First-principles data

Calculations on trigonal LiNa3S4 (P-3m1) (biaxially strained by -1.2% in the (0001) plane) with LDA yield an effective mass of electrons of 0.54 m_0.